| crystal | symmetry | functional | result | measured |
|---|---|---|---|---|
| RbTbTe2 | R-3m, #166 | Boltzmann equation in r²SCAN | fractional contribution of intermode tunnelling to κ<sub>ph</sub> at T = 300 K from the phonon Boltzmann equation in r2SCAN 2.83 %; κ<sub>ph</sub> anisotropy ratio (max/min, 300 K, r2SCAN-BTE) 1.65; minimum over directions of the lattice thermal conductivity κ<sub>l</sub> at 300 K from r2SCAN Boltzmann transport 1.62 W/m·K; average relative linewidth ⟨Γ/ω⟩ at 300 K from the r2SCAN phonon Boltzmann equation 1.44 %; average lattice thermal conductivity at 300 K (r2SCAN) 2.3 W/m·K | - |
| double perovskite YSr<sub>2</sub>SbO<sub>6</sub> | - | Boltzmann equation in r²SCAN | fractional contribution of intermode tunnelling to κ<sub>ph</sub> at T = 300 K from the phonon Boltzmann equation in r2SCAN 11.66 %; κ<sub>ph</sub> anisotropy ratio (max/min, 300 K, r2SCAN-BTE) 1.11; minimum over directions of the lattice thermal conductivity κ<sub>l</sub> at 300 K from r2SCAN Boltzmann transport 3.23 W/m·K; average relative linewidth ⟨Γ/ω⟩ at 300 K from the r2SCAN phonon Boltzmann equation 2.48 %; average lattice thermal conductivity at 300 K (r2SCAN) 3.36 W/m·K | - |
| orthorhombic Sc<sub>2</sub>SeS<sub>2</sub> | #71 | Boltzmann equation in r²SCAN | fractional contribution of intermode tunnelling to κ<sub>ph</sub> at T = 300 K from the phonon Boltzmann equation in r2SCAN 1.44 %; κ<sub>ph</sub> anisotropy ratio (max/min, 300 K, r2SCAN-BTE) 1.69; minimum over directions of the lattice thermal conductivity κ<sub>l</sub> at 300 K from r2SCAN Boltzmann transport 7.62 W/m·K; average relative linewidth ⟨Γ/ω⟩ at 300 K from the r2SCAN phonon Boltzmann equation 1.46 %; κ<sub>l</sub>,avg (300 K, phonon BTE, r2SCAN) 10.12 W/m·K; r2SCAN orientationally averaged lattice thermal conductivity κ<sub>lat</sub> for 50 nm grains at 300 K 4.9 W/m·K | - |
| MgAlON | Pca21 | Boltzmann equation in r²SCAN | fractional contribution of intermode tunnelling to κ<sub>ph</sub> at T = 300 K from the phonon Boltzmann equation in r2SCAN 0.56 %; κ<sub>ph</sub> anisotropy ratio (max/min, 300 K, r2SCAN-BTE) 1.33; minimum over directions of the lattice thermal conductivity κ<sub>l</sub> at 300 K from r2SCAN Boltzmann transport 57.68 W/m·K; average relative linewidth ⟨Γ/ω⟩ at 300 K from the r2SCAN phonon Boltzmann equation 0.34 %; average lattice thermal conductivity at 300 K (r2SCAN) 68.8 W/m·K | - |
| corundum-type Ta<sub>2</sub>Mg<sub>4</sub>O<sub>9</sub> | - | Boltzmann equation in r²SCAN | fractional contribution of intermode tunnelling to κ<sub>ph</sub> at T = 300 K from the phonon Boltzmann equation in r2SCAN 6.66 %; κ<sub>ph</sub> anisotropy ratio (max/min, 300 K, r2SCAN-BTE) 1.13; minimum over directions of the lattice thermal conductivity κ<sub>l</sub> at 300 K from r2SCAN Boltzmann transport 7.55 W/m·K; r2SCAN average phonon linewidth-to-frequency ratio at 300 K 1.6 %; κ<sub>l</sub>,avg (300 K, phonon BTE, r2SCAN) 7.87 W/m·K | - |
| rhombohedral AlZnPS | #160 | Boltzmann equation in r²SCAN | fractional contribution of intermode tunnelling to κ<sub>ph</sub> at T = 300 K from the phonon Boltzmann equation in r2SCAN 0.47 %; κ<sub>ph</sub> anisotropy ratio (max/min, 300 K, r2SCAN-BTE) 1.17; minimum over directions of the lattice thermal conductivity κ<sub>l</sub> at 300 K from r2SCAN Boltzmann transport 19.44 W/m·K; average relative linewidth ⟨Γ/ω⟩ at 300 K from the r2SCAN phonon Boltzmann equation 0.85 %; average lattice thermal conductivity at 300 K (r2SCAN) 21.59 W/m·K | - |
| orthorhombic Ge<sub>2</sub>SeS | #26 | Boltzmann equation in r²SCAN+D4 | fractional contribution of intermode tunnelling to κ<sub>ph</sub> at T = 300 K from the phonon Boltzmann equation in r2SCAN 2.00 %; κ<sub>l</sub>,avg (300 K, phonon BTE, r2SCAN) 4.92 W/m·K; mean relative phonon linewidth at 300 K (dispersion-corrected r2SCAN) 1.2 %; minimum over directions of the lattice thermal conductivity κ<sub>l</sub> at 300 K from r2SCAN Boltzmann transport 1.62 W/m·K; κ<sub>L</sub>,max/κ<sub>L</sub>,min (r2SCAN+vdW, 300 K) 5.98 | - |
| orthorhombic SnCd<sub>2</sub>GeN<sub>4</sub> | #31 | Boltzmann equation in r²SCAN | fractional contribution of intermode tunnelling to κ<sub>ph</sub> at T = 300 K from the phonon Boltzmann equation in r2SCAN 0.52 %; κ<sub>ph</sub> anisotropy ratio (max/min, 300 K, r2SCAN-BTE) 1.36; minimum over directions of the lattice thermal conductivity κ<sub>l</sub> at 300 K from r2SCAN Boltzmann transport 19.78 W/m·K; average relative linewidth ⟨Γ/ω⟩ at 300 K from the r2SCAN phonon Boltzmann equation 0.55 %; average lattice thermal conductivity at 300 K (r2SCAN) 24.3 W/m·K | - |
| cubic OsGe | #198 | Boltzmann equation in r²SCAN | fractional contribution of intermode tunnelling to κ<sub>ph</sub> at T = 300 K from the phonon Boltzmann equation in r2SCAN 0.95 %; κ<sub>ph</sub> anisotropy ratio (max/min, 300 K, r2SCAN-BTE) 1.00; minimum over directions of the lattice thermal conductivity κ<sub>l</sub> at 300 K from r2SCAN Boltzmann transport 9.04 W/m·K; average relative linewidth ⟨Γ/ω⟩ at 300 K from the r2SCAN phonon Boltzmann equation 0.70 %; κ<sub>l</sub>,avg (300 K, phonon BTE, r2SCAN) 9.04 W/m·K; r2SCAN orientationally averaged lattice thermal conductivity κ<sub>lat</sub> for 50 nm grains at 300 K 4.8 W/m·K | - |
| orthorhombic MgK<sub>2</sub>S<sub>2</sub> | #72 | Boltzmann equation in r²SCAN | fractional contribution of intermode tunnelling to κ<sub>ph</sub> at T = 300 K from the phonon Boltzmann equation in r2SCAN 13.06 %; κ<sub>ph</sub> anisotropy ratio (max/min, 300 K, r2SCAN-BTE) 1.98; minimum over directions of the r2SCAN lattice thermal conductivity (LTC) at 300 K 1.16 W/m·K; average relative linewidth ⟨Γ/ω⟩ at 300 K from the r2SCAN phonon Boltzmann equation 3.65 %; κ<sub>l</sub>,avg (300 K, phonon BTE, r2SCAN) 1.64 W/m·K | - |
| Ag2In2TeS3 | C2 | Boltzmann equation in r²SCAN | fractional contribution of intermode tunnelling to κ<sub>ph</sub> at T = 300 K from the phonon Boltzmann equation in r2SCAN 11.88 %; κ<sub>ph</sub> anisotropy ratio (max/min, 300 K, r2SCAN-BTE) 1.40; minimum over directions of the lattice thermal conductivity κ<sub>l</sub> at 300 K from r2SCAN Boltzmann transport 0.67 W/m·K; average relative linewidth ⟨Γ/ω⟩ at 300 K from the r2SCAN phonon Boltzmann equation 4.33 %; average lattice thermal conductivity at 300 K (r2SCAN) 0.79 W/m·K | - |
| Ca2V2O7 | P-1 | Boltzmann equation in r²SCAN | fractional contribution of intermode tunnelling to κ<sub>ph</sub> at T = 300 K from the phonon Boltzmann equation in r2SCAN 23.17 %; κ<sub>ph</sub> anisotropy ratio (max/min, 300 K, r2SCAN-BTE) 1.58; minimum over directions of the lattice thermal conductivity κ<sub>l</sub> at 300 K from r2SCAN Boltzmann transport 2.01 W/m·K; average relative linewidth ⟨Γ/ω⟩ at 300 K from the r2SCAN phonon Boltzmann equation 3.34 %; average lattice thermal conductivity at 300 K (r2SCAN) 2.46 W/m·K | - |
| monoclinic NbMg<sub>2</sub>N<sub>3</sub> | #15 | Boltzmann equation in r²SCAN | fractional contribution of intermode tunnelling to κ<sub>ph</sub> at T = 300 K from the phonon Boltzmann equation in r2SCAN 2.10 %; κ<sub>ph</sub> anisotropy ratio (max/min, 300 K, r2SCAN-BTE) 2.29; minimum over directions of the r2SCAN lattice thermal conductivity (LTC) at 300 K 14.0 W/m·K; average relative linewidth ⟨Γ/ω⟩ at 300 K from the r2SCAN phonon Boltzmann equation 1.34 %; κ<sub>l</sub>,avg (300 K, phonon BTE, r2SCAN) 19.96 W/m·K | - |
| tetragonal GaCd<sub>2</sub>AgTe<sub>4</sub> | #121 | Boltzmann equation in r²SCAN+rVV10 | fractional contribution of intermode tunnelling to κ<sub>ph</sub> at T = 300 K from the phonon Boltzmann equation in r2SCAN 4.37 %; κ<sub>ph</sub> anisotropy ratio (max/min, 300 K, r2SCAN-BTE) 1.03; minimum over directions of the lattice thermal conductivity κ<sub>l</sub> at 300 K from r2SCAN Boltzmann transport 2.02 W/m·K; average relative linewidth ⟨Γ/ω⟩ at 300 K from the r2SCAN phonon Boltzmann equation 3.02 %; κ<sub>l</sub>,avg (300 K, phonon BTE, r2SCAN) 2.04 W/m·K | - |
| tetragonal CdHgCa<sub>2</sub>Se<sub>4</sub> | #121 | Boltzmann equation in r²SCAN+rVV10 | fractional contribution of intermode tunnelling to κ<sub>ph</sub> at T = 300 K from the phonon Boltzmann equation in r2SCAN 16.00 %; κ<sub>ph</sub> anisotropy ratio (max/min, 300 K, r2SCAN-BTE) 1.93; minimum over directions of the lattice thermal conductivity κ<sub>l</sub> at 300 K from r2SCAN Boltzmann transport 0.50 W/m·K; average relative linewidth ⟨Γ/ω⟩ at 300 K from the r2SCAN phonon Boltzmann equation 4.50 %; mean phonon thermal conductivity κ<sub>ph</sub> at 300 K calculated using r2SCAN with van der Waals corrections 0.81 W/m·K | - |
| triclinic Al<sub>4</sub>Y<sub>4</sub>O<sub>11</sub> | #1 | Boltzmann equation in r²SCAN | fractional contribution of intermode tunnelling to κ<sub>ph</sub> at T = 300 K from the phonon Boltzmann equation in r2SCAN 7.35 %; κ<sub>ph</sub> anisotropy ratio (max/min, 300 K, r2SCAN-BTE) 1.41; minimum over directions of the lattice thermal conductivity κ<sub>l</sub> at 300 K from r2SCAN Boltzmann transport 7.39 W/m·K; average relative linewidth ⟨Γ/ω⟩ at 300 K from the r2SCAN phonon Boltzmann equation 1.70 %; κ<sub>l</sub>,avg (300 K, phonon BTE, r2SCAN) 9.07 W/m·K; r2SCAN orientationally averaged lattice thermal conductivity κ<sub>lat</sub> for 20 nm grains at 300 K 3.11 W/m·K | - |
| ZnTe (zinc telluride) | - | Boltzmann equation in r²SCAN+rVV10 | fractional contribution of intermode tunnelling to κ<sub>ph</sub> at T = 300 K from the phonon Boltzmann equation in r2SCAN 0.71 %; κ<sub>ph</sub> anisotropy ratio (max/min, 300 K, r2SCAN-BTE) 1.00; minimum over directions of the lattice thermal conductivity κ<sub>l</sub> at 300 K from r2SCAN Boltzmann transport 20.58 W/m·K; average relative linewidth ⟨Γ/ω⟩ at 300 K from the r2SCAN phonon Boltzmann equation 1.07 %; mean phonon thermal conductivity κ<sub>ph</sub> at 300 K calculated using r2SCAN with van der Waals corrections 20.58 W/m·K | thermal conductivity 0.18 W/(cm K) (300 K, lattice part) |
| monoclinic Ga<sub>2</sub>Ag<sub>2</sub>TeS<sub>3</sub> | #5 | Boltzmann equation in r²SCAN | fractional contribution of intermode tunnelling to κ<sub>ph</sub> at T = 300 K from the phonon Boltzmann equation in r2SCAN 19.17 %; κ<sub>ph</sub> anisotropy ratio (max/min, 300 K, r2SCAN-BTE) 1.25; minimum over directions of the lattice thermal conductivity κ<sub>l</sub> at 300 K from r2SCAN Boltzmann transport 0.56 W/m·K; average relative linewidth ⟨Γ/ω⟩ at 300 K from the r2SCAN phonon Boltzmann equation 4.39 %; average lattice thermal conductivity at 300 K (r2SCAN) 0.632 W/m·K | - |
| scheelite-type BaMoO4 | I41/a | Boltzmann equation in r²SCAN | fractional contribution of intermode tunnelling to κ<sub>ph</sub> at T = 300 K from the phonon Boltzmann equation in r2SCAN 8.92 %; κ<sub>ph</sub> anisotropy ratio (max/min, 300 K, r2SCAN-BTE) 1.24; minimum over directions of the r2SCAN lattice thermal conductivity (LTC) at 300 K 2.23 W/m·K; average relative linewidth ⟨Γ/ω⟩ at 300 K from the r2SCAN phonon Boltzmann equation 2.37 %; κ<sub>l</sub>,avg (300 K, phonon BTE, r2SCAN) 2.58 W/m·K | - |
| tetragonal SnIn<sub>2</sub>Se | #122 | Boltzmann equation in r²SCAN | fractional contribution of intermode tunnelling to κ<sub>ph</sub> at T = 300 K from the phonon Boltzmann equation in r2SCAN 2.73 %; average relative linewidth ⟨Γ/ω⟩ at 300 K from the r2SCAN phonon Boltzmann equation 2.05 % | - |
| monoclinic Mo<sub>4</sub>Lu<sub>2</sub>O<sub>15</sub> | #14 | Boltzmann equation in r²SCAN | fractional contribution of intermode tunnelling to κ<sub>ph</sub> at T = 300 K from the phonon Boltzmann equation in r2SCAN 37.22 %; κ<sub>ph</sub> anisotropy (most conductive over least conductive direction) at T = 300 K in r2SCAN 1.37; minimum over directions of the r2SCAN lattice thermal conductivity (LTC) at 300 K 1.00 W/m·K; r2SCAN average phonon linewidth-to-frequency ratio at 300 K 4.3 %; κ<sub>l</sub>,avg (300 K, phonon BTE, r2SCAN) 1.23 W/m·K | - |
| orthorhombic Sn<sub>2</sub>Ga<sub>2</sub>S<sub>5</sub> | #33 | Boltzmann equation in r²SCAN | fractional contribution of intermode tunnelling to κ<sub>ph</sub> at T = 300 K from the phonon Boltzmann equation in r2SCAN 13.98 %; κ<sub>ph</sub> anisotropy ratio (max/min, 300 K, r2SCAN-BTE) 1.23; minimum over directions of the lattice thermal conductivity κ<sub>l</sub> at 300 K from r2SCAN Boltzmann transport 1.31 W/m·K; average relative linewidth ⟨Γ/ω⟩ at 300 K from the r2SCAN phonon Boltzmann equation 2.21 %; κ<sub>l</sub>,avg (300 K, phonon BTE, r2SCAN) 1.41 W/m·K; r2SCAN orientationally averaged lattice thermal conductivity κ<sub>lat</sub> for 20 nm grains at 300 K 0.639 W/m·K | - |
| schafarzikite-type zinc antimonite | - | Boltzmann equation in r²SCAN | fractional contribution of intermode tunnelling to κ<sub>ph</sub> at T = 300 K from the phonon Boltzmann equation in r2SCAN 17.92 %; κ<sub>ph</sub> anisotropy ratio (max/min, 300 K, r2SCAN-BTE) 1.80; minimum over directions of the lattice thermal conductivity κ<sub>l</sub> at 300 K from r2SCAN Boltzmann transport 1.63 W/m·K; average relative linewidth ⟨Γ/ω⟩ at 300 K from the r2SCAN phonon Boltzmann equation 3.26 %; κ<sub>l</sub>,avg (300 K, phonon BTE, r2SCAN) 2.06 W/m·K | - |
| orthorhombic Ga<sub>2</sub>O<sub>3</sub> (gallium oxide) | #60 | Boltzmann equation in r²SCAN | fractional contribution of intermode tunnelling to κ<sub>ph</sub> at T = 300 K from the phonon Boltzmann equation in r2SCAN 7.00 %; κ<sub>ph</sub> anisotropy ratio (max/min, 300 K, r2SCAN-BTE) 1.13; minimum over directions of the lattice thermal conductivity κ<sub>l</sub> at 300 K from r2SCAN Boltzmann transport 8.93 W/m·K; average relative linewidth ⟨Γ/ω⟩ at 300 K from the r2SCAN phonon Boltzmann equation 2.10 %; κ<sub>l</sub>,avg (300 K, phonon BTE, r2SCAN) 9.49 W/m·K; r2SCAN orientationally averaged lattice thermal conductivity κ<sub>lat</sub> for 20 nm grains at 300 K 4.42 W/m·K | Ga2O3 (β, C2/m): thermal conductivity 21 W/(m K) |
| tetragonal SnMgLi<sub>2</sub>S<sub>4</sub> | #82 | Boltzmann equation in r²SCAN | fractional contribution of intermode tunnelling to κ<sub>ph</sub> at T = 300 K from the phonon Boltzmann equation in r2SCAN 1.18 %; κ<sub>ph</sub> anisotropy ratio (max/min, 300 K, r2SCAN-BTE) 1.23; minimum over directions of the lattice thermal conductivity κ<sub>l</sub> at 300 K from r2SCAN Boltzmann transport 8.92 W/m·K; average relative linewidth ⟨Γ/ω⟩ at 300 K from the r2SCAN phonon Boltzmann equation 1.12 %; average lattice thermal conductivity at 300 K (r2SCAN) 9.6 W/m·K | - |
| Hf4PdC3 | R-3m | Boltzmann equation in r²SCAN+rVV10 | fractional contribution of intermode tunnelling to κ<sub>ph</sub> at T = 300 K from the phonon Boltzmann equation in r2SCAN 2.34 %; average relative linewidth ⟨Γ/ω⟩ at 300 K from the r2SCAN phonon Boltzmann equation 2.03 % | - |
| orthorhombic SrY<sub>2</sub>O<sub>4</sub> (strontium yttrium oxide) | #62 | Boltzmann equation in r²SCAN | fractional contribution of intermode tunnelling to κ<sub>ph</sub> at T = 300 K from the phonon Boltzmann equation in r2SCAN 10.63 %; κ<sub>ph</sub> anisotropy ratio (max/min, 300 K, r2SCAN-BTE) 2.45; minimum over directions of the lattice thermal conductivity κ<sub>l</sub> at 300 K from r2SCAN Boltzmann transport 2.93 W/m·K; average relative linewidth ⟨Γ/ω⟩ at 300 K from the r2SCAN phonon Boltzmann equation 2.39 %; κ<sub>l</sub>,avg (300 K, phonon BTE, r2SCAN) 4.41 W/m·K | thermal conductivity 7.6 W/(m K) (polycrystal, 300 K, 98.8% dense, laser flash) |
| monoclinic BiBO<sub>3</sub> (bismuth orthoborate) | #14 | Boltzmann equation in r²SCAN | fractional contribution of intermode tunnelling to κ<sub>ph</sub> at T = 300 K from the phonon Boltzmann equation in r2SCAN 17.93 %; κ<sub>ph</sub> anisotropy ratio (max/min, 300 K, r2SCAN-BTE) 1.48; minimum over directions of the r2SCAN lattice thermal conductivity (LTC) at 300 K 1.65 W/m·K; average relative linewidth ⟨Γ/ω⟩ at 300 K from the r2SCAN phonon Boltzmann equation 3.39 %; κ<sub>l</sub>,avg (300 K, phonon BTE, r2SCAN) 2.06 W/m·K | - |
| orthorhombic GaTb<sub>3</sub>O<sub>6</sub> | #36 | Boltzmann equation in r²SCAN | fractional contribution of intermode tunnelling to κ<sub>ph</sub> at T = 300 K from the phonon Boltzmann equation in r2SCAN 6.00 %; κ<sub>ph</sub> anisotropy ratio (max/min, 300 K, r2SCAN-BTE) 1.54; minimum over directions of the lattice thermal conductivity κ<sub>l</sub> at 300 K from r2SCAN Boltzmann transport 4.67 W/m·K; average relative linewidth ⟨Γ/ω⟩ at 300 K from the r2SCAN phonon Boltzmann equation 1.86 %; average lattice thermal conductivity at 300 K (r2SCAN) 5.77 W/m·K | - |
| orthorhombic zinc silicon nitride | - | Boltzmann equation in r²SCAN | fractional contribution of intermode tunnelling to κ<sub>ph</sub> at T = 300 K from the phonon Boltzmann equation in r2SCAN 0.40 %; κ<sub>ph</sub> anisotropy ratio (max/min, 300 K, r2SCAN-BTE) 1.19; minimum over directions of the lattice thermal conductivity κ<sub>l</sub> at 300 K from r2SCAN Boltzmann transport 50.67 W/m·K; average relative linewidth ⟨Γ/ω⟩ at 300 K from the r2SCAN phonon Boltzmann equation 0.75 %; average lattice thermal conductivity at 300 K (r2SCAN) 54.37 W/m·K | - |
| monoclinic Al<sub>4</sub>CdO<sub>7</sub> | #15 | Boltzmann equation in r²SCAN | fractional contribution of intermode tunnelling to κ<sub>ph</sub> at T = 300 K from the phonon Boltzmann equation in r2SCAN 7.09 %; κ<sub>ph</sub> anisotropy ratio (max/min, 300 K, r2SCAN-BTE) 1.41; minimum over directions of the r2SCAN lattice thermal conductivity (LTC) at 300 K 7.28 W/m·K; average relative linewidth ⟨Γ/ω⟩ at 300 K from the r2SCAN phonon Boltzmann equation 1.23 %; κ<sub>l</sub>,avg (300 K, phonon BTE, r2SCAN) 8.32 W/m·K | - |
| monoclinic Ti<sub>3</sub>Ca<sub>2</sub>O<sub>8</sub> | #12 | Boltzmann equation in r²SCAN | fractional contribution of intermode tunnelling to κ<sub>ph</sub> at T = 300 K from the phonon Boltzmann equation in r2SCAN 25.93 %; κ<sub>ph</sub> anisotropy ratio (max/min, 300 K, r2SCAN-BTE) 1.20; minimum over directions of the r2SCAN lattice thermal conductivity (LTC) at 300 K 2.77 W/m·K; average relative linewidth ⟨Γ/ω⟩ at 300 K from the r2SCAN phonon Boltzmann equation 7.12 %; κ<sub>l</sub>,avg (300 K, phonon BTE, r2SCAN) 3.06 W/m·K | - |